DFT results

Calculations on Pd<sub>12</sub>FeMn<sub>3</sub> (P4/mmm, #123) with r2SCAN yield a 3d orbital population per Mn atom (occupied states) of 5.4, a manganese 3d band centre (filled states only, Fermi level at zero) of -2.86 eV, a 3d orbital population per Fe atom (occupied states) of 6.3, an iron 3d band centre (filled states only, Fermi level at zero) of -3.94 eV, a 4d orbital population per Pd atom (occupied states) of 9.3 and a palladium 4d band centre (filled states only, Fermi level at zero) of -2.75 eV.

With r2SCAN shifted to the HSE06 gap, we obtain for CeTlNaF<sub>6</sub> (P-31c, #163) a direct-transition absorption onset at α = 1 × 10⁴ cm⁻¹ of 3.48 eV, a theoretical absorption threshold measured from the band-gap energy of 0.07 eV, a direct-transition absorption onset at α = 10 × 10⁴ cm⁻¹ of 3.78 eV, a direct absorption coefficient at 589 nm of 0.00 per μm and a photovoltaic efficiency limit of a 0.5 μm film from direct optical transitions of 1.0 %.

Calculations on Pt<sub>6</sub>MnNb (P4/mmm, #123) with r2SCAN yield a C<sub>abs</sub>/V of a small sphere in water (400–700 nm) of 8.0 μm²/μm³ and a C<sub>abs</sub>/V of a small sphere in water (700–1350 nm) of 2.7 μm²/μm³.

Calculations on Lu<sub>2</sub>BaF<sub>8</sub> (C2/m, #12) with r2SCAN yield an E<sub>g</sub> (r2SCAN, no SOC) of 7.57 eV.

Calculations on ScYSeS (R3m, #160) with r2SCAN yield a R(450 nm) of 29 %, a R(550 nm) of 48 %, a R(633 nm) of 63 % and a R(650 nm) of 63 %.

With r2SCAN, we obtain for Mn<sub>4</sub>WTa<sub>3</sub> (Pmmm, #47) a L* of 82, a CIE 1976 a* coordinate of -2, a b* coordinate in CIELAB colour space of 1 and a CIELAB chroma of 2.

With r2SCAN, we obtain for Ni5In (Cmmm) (remark: metallic, and in good metals electrons carry most of the heat) a Pugh ratio (K/G) of 2.36, a speed of longitudinal sound waves of 5.48 km s⁻¹, a transverse elastic wave velocity v<sub>t</sub> of 2.85 km s⁻¹, a Debye-averaged speed of sound of 3.19 km s⁻¹, a θ<sub>Debye</sub> of 415 K and a lower limit of lattice thermal conductivity of 1.2 W/(m·K).

With r2SCAN, we obtain for SrCaLa14 (P4/mmm) a shortest La–La distance of 3.75 Å, a nearest-neighbour bond length d(Ca–La) of 3.81 Å and a nearest-neighbour bond length d(Sr–La) of 3.81 Å.

With r2SCAN, we obtain for MgTeO<sub>3</sub> (magnesium tellurite) (Pnma, #62) a m<sub>h</sub>* along a of 1.9 m_e, a c-axis hole effective mass of 4.3 m_e and a hole effective mass along b of 8.4 m_e.

Calculations on HoCrO4F (C2/m) with r2SCAN yield a cell volume per atom of 15 Å³ per atom.

With r2SCAN, we obtain for Cs3Sr2NpO6 (C2/m) a magnetic moment on the neptunium atom of 1.84 Bohr magnetons.

Calculations on Ga<sub>3</sub>Mg<sub>2</sub> (P4/mbm, #127) with r2SCAN yield a real part of the dielectric function at 633 nm of -15 and an imaginary dielectric function ε<sub>2</sub>(633 nm) of 30.